Computed values

Compound, Case, Theory, Remark, Result
aqueous cleavage of the Ge-Ge bond of GeH2(GeH3)-GeH3 (a cluster model of germanium) by HO2⁻ (keeping its O-O bond), "3 further explicit waters, etchant at 1 mol/L, an alternative to the lowest path found, associative path", LC-ωPBE-D3(BJ)/SMD//B3LYP-D4, "this method missed its lab check; rough, as a constrained structure stands in for a saddle; ωB97M-V's barriers for Ge and SiGe are far above those from measured etch rates", Gibbs energy barrier at 25 °C (largest rise from the reactants or any minimum reached first) 118.7 kJ/mol
"aqueous cleavage of the Si-Si bond of Si(OH)-Si at a corner of a ten-atom cage cut from silicon and capped with H, as on a (111) face (a cluster model of silicon) by water", "3 further explicit waters, in pure water, associative path", r²SCAN-D4/SMD//B3LYP-D4, this method missed its lab check; the vibrations don't confirm a saddle, "Gibbs energy of the first transition state relative to the separated reactants (Si-O forms and H transfer, 25 °C) 87.7 kJ/mol"